First-principles data

Formula, Symmetry, Case, Theory, "Nearest-neighbour Bi–O distance, charge state +1 [angstrom]", "off-center distance of the Bi dopant, charge state +1 [angstrom]"
HfZrO4, P21, "Bi on Hf's site, an ordered alloy", r2SCAN, 2.07, 0.05